Computed values

Crystal & Space group & Functional & Surface energy σ [J m-2] \\
\hline
BaLa$_2$GeSe$_2$(010) surface & Cmcm & r2SCAN+rVV10 & 0.42 \\